Computed values

WMo2 (Fmmm) was studied in rVV10 (remark: doubtful: it includes the strain energy of another functional's geometry), where its E_form equals 0.01 eV per atom.